Al on Ga's site with added H near the interface of amorphous SiO2 on amorphous InGaZnO4 (model 2), 2.3 Å into the amorphous InGaZnO4 from interface 1 by DFT-r2SCAN (remark: one site in one model; not checked against measurements) -> binding energy (positive if bound) relative to a free H atom (Fermi level at the VBM of amorphous InGaZnO4) 4.58 eV, binding energy (positive if bound) relative to a free H atom (Fermi level at mid-gap of amorphous InGaZnO4) 3.83 eV, binding energy (positive if bound) relative to a free H atom (Fermi level at the CBM of amorphous InGaZnO4) 3.07 eV
Cu on Ga's site with added H near the interface of amorphous Al2O3 on amorphous InGaZnO4, 1.9 Å into the amorphous InGaZnO4 from interface 1 by HISS (remark: one site in one model; not checked against measurements) -> binding energy (positive if bound) relative to a free H atom (charge 0 before and after) 4.92 eV